{"compound": "YPd2Zn9", "space_group": "I4_1/amd, No. 141", "method": "r²SCAN", "reflection dip wavelength λ_dip [nm]": 460, "dip reflectance [%]": 53}
{"compound": "NaRhCl4", "space_group": "C2/c", "method": "r²SCAN+rVV10 shifted to the HSE06 gap", "n(0)": 1.97, "optical dielectric constant": 3.90, "refractive index at 589 nm": 2.05, "optical birefringence (λ → ∞)": 0.109, "589 nm birefringence": 0.140, "Abbe number Vd": 15}
{"compound": "Ni4RhCu3", "space_group": "P2/c, No. 13", "method": "r²SCAN", "volume per atom [Å^3/atom]": 11.3}
{"compound": "NiFe(BO3)2", "space_group": "R-3, No. 148", "method": "r²SCAN+U", "average Bader volume of Ni [Å3]": 8.1, "average Bader volume of Fe [Å3]": 7.3, "average Bader volume of B [Å3]": 1.4, "average Bader volume of O [Å3]": 11.6}
{"compound": "LaMgPtAl", "space_group": "Amm2, No. 38", "method": "r²SCAN", "reflectivity for light of wavelength 450 nm [%]": 55, "reflectivity for light of wavelength 550 nm [%]": 56, "reflectivity for light of wavelength 633 nm [%]": 56, "reflectivity for light of wavelength 650 nm [%]": 56}
{"compound": "BaSrZn2Ga2", "space_group": "P-3m1, No. 164", "method": "r²SCAN", "volume per atom [Å^3/atom]": 26.8}
{"compound": "Rb3K3HgBr8", "space_group": "R-3m", "method": "r²SCAN+rVV10", "electric field gradient Vzz at Rb [×10²¹ V/m²]": -2.66, "η of the EFG at Rb": 0.91, "magnitude of the Rb quadrupole coupling constant [MHz]": 8.60, "frequency of the uppermost Rb NQR line [MHz]": 4.86, "electric field gradient Vzz at K [×10²¹ V/m²]": 0.99, "η of the EFG at K": 0.56}
{"compound": "SrPd(SO4)2", "space_group": "R-3, No. 148", "method": "r²SCAN", "bulk-to-shear modulus ratio": 1.91, "P-wave velocity VP [km s⁻¹]": 5.12, "transverse sound velocity [km s⁻¹]": 2.84, "mean sound velocity vm [km s⁻¹]": 3.16, "Debye temperature θD [K]": 409, "minimum lattice thermal conductivity [W/m-K]": 1.1}
{"compound": "C10H8Br4Cu2S8", "space_group": "P21/c", "method": "r²SCAN+rVV10", "dNN(C–H) [Å]": 1.09, "closest C–C contact distance [Å]": 1.38, "dNN(C–S) [Å]": 1.71, "dNN(Cu–S) [Å]": 2.29, "dNN(Cu–Br) [Å]": 2.37}
{"compound": "effenbergerite (BaCuSi4O10)", "method": "r²SCAN+U", "electric field gradient Vzz at Ba [×10²¹ V/m²]": -3.26, "η of the EFG at Ba": 0.00, "magnitude of the Ba quadrupole coupling constant [MHz]": 18.6, "frequency of the uppermost Ba NQR line [MHz]": 9.31, "electric field gradient Vzz at Cu [×10²¹ V/m²]": -7.99, "η of the EFG at Cu": 0.00}
{"compound": "Mg8AgAl2", "space_group": "Immm, No. 71", "method": "r²SCAN", "free-carrier plasma frequency [eV]": 5.41, "root mean square (RMS) electron velocity on the Fermi surface [×10⁵ m/s]": 8.41, "resistivity–mean free path product (ρλ) [×10⁻¹⁶ Ω m²]": 15.0, "minimum unscreened plasma frequency [eV]": 5.10, "largest principal plasma frequency [eV]": 5.82, "product of resistivity and electron mean free path along the most favourable axis [×10⁻¹⁶ Ω m²]": 13.2}
{"compound": "Ra2CuHgO4", "space_group": "P4/mmm, No. 123", "method": "r²SCAN shifted to the HSE06 gap", "computed absorption edge offset above Eg [eV]": 0.87, "photon energy hν at the 10 per micron onset of direct absorption [eV]": 2.73, "α_dir(589 nm) [per μm]": 0.00, "maximum theoretical PV efficiency for a 0.5-micrometer-thick absorber (direct absorption only) [%]": 5.2}